DFT results

| Compound | Space group | System | Method | Remark | Result |
|---|---|---|---|---|---|
| SrSeS | Cc, #9 | - | LDA | - | hole mass (harmonic mean over directions) 1.090 m_e; shear modulus (Hill average) 20.21 GPa; Young's modulus (Hill average) 53.16 GPa |
| GeSi2N4 | P21/m, #11 | at a pressure of 15 GPa | vdW-DF-C09 | - | hole mass (harmonic mean over directions) 1.041 m_e |
| Hf3SSe5 | R3 | +1% biaxial strain in the (0001) plane | rev-vdW-DF2 | - | hole mass (harmonic mean over directions) 0.497 m_e; energy relative to the unstrained cell 2.005 meV/atom; mean in-plane stress, positive in tension 1.361 GPa |
| HfZr3O8 | P-4m2 | -2.4% biaxial strain in the (001) plane | rSCAN | doubtful | hole mass (harmonic mean over directions) 1.191 m_e |
| Cs2Tl2Br3F3 | R3m, #160 | - | LDA | doubtful | hole mass (harmonic mean over directions) 1.363 m_e |
| Mg5STe4 | R3m | - | LDA | - | hole mass (harmonic mean over directions) 0.488 m_e |
| ordered SnSe0.5Te0.5 | - | 2D form, biaxially strained in plane by +2% | PBEsol | doubtful: the k-points may have missed a band edge, or a crossing of bands | hole mass (harmonic mean over directions) 0.077 m_e |
| CsLaMoO5 | P4/nmm, #129 | at a pressure of 9 GPa | PBEsol | doubtful | hole mass (harmonic mean over directions) 2.501 m_e |
| YScAl2N4 | R-3m, #166 | - | PBEsol | - | hole mass (harmonic mean over directions) 0.449 m_e; shear modulus (Hill average) 128.2 GPa; Young's modulus (Hill average) 320.6 GPa; elastic constant C11 402.8 GPa; elastic constant C12 133.5 GPa |
| NiSnTa2O8 | C2/m, #12 | - | LDA | doubtful | hole mass (harmonic mean over directions) 8.001 m_e |
| RuFe3C4 | R3, #146 | ε_biax = -1.5% in the (11-20) plane | AM05 | doubtful: the gap is so narrow that the bands may be inverted | hole mass (harmonic mean over directions) 1.977 m_e |
| Sc3In3AlN7 | Cm, #8 | ε_biax = +1% in the (001) plane | r2SCAN | - | hole mass (harmonic mean over directions) 0.792 m_e; energy relative to the unstrained cell 2.913 meV/atom; mean in-plane stress, positive in tension 4.303 GPa |
| Si2GeO6 | C222, #21 | ε_biax = +1% in the (001) plane | LDA | doubtful | hole mass (harmonic mean over directions) 2.696 m_e |
| RbCuMnS2 | I-4m2 | -4.5% biaxial strain in the (001) plane, other dimensions held | PBE | doubtful: the gap is so narrow that the bands may be inverted | hole mass (harmonic mean over directions) 0.645 m_e |
| Sc4In3GaN8 | Pm, #6 | - | LDA | - | hole mass (harmonic mean over directions) 0.520 m_e |
| NaNbSe2 | P63/mmc | - | vdW-DF-cx | - | hole mass (harmonic mean over directions) 0.797 m_e |
| Cs2InTlH6 | Fm-3m, #225 | - | r2SCAN | - | hole mass (harmonic mean over directions) 0.236 m_e |
| Ga3Al3P5As | P3m1, #156 | (0001)-plane biaxial strain: +1%, cell clamped out of plane | rSCAN | - | hole mass (harmonic mean over directions) 0.357 m_e |
| ZrSnS2Se2 | P3m1 | +2% uniaxial strain along [1-100] | LDA | doubtful: the gap is so narrow that the bands may be inverted | hole mass (harmonic mean over directions) 0.474 m_e |
| tin dioxide (SnO2) | C2221, #20 | - | MS2 | doubtful | hole mass (harmonic mean over directions) 6.665 m_e |
| lithium metathioborate (LiBS2) | R3m, #160 | at a pressure of 4 GPa | PBE | - | hole mass (harmonic mean over directions) 0.800 m_e |
| InGaAl2N4 | P3m1, #156 | ε_biax = -1% in the (11-20) plane | PBE | - | hole mass (harmonic mean over directions) 0.757 m_e |
| Sb2O3 | Fdd2 | - | GLLB-SC | - | hole mass (harmonic mean over directions) 1.110 m_e |
| InB7N8 | Cmm2, #35 | - | PBEsol+D3(BJ) | doubtful | hole mass (harmonic mean over directions) 0.671 m_e |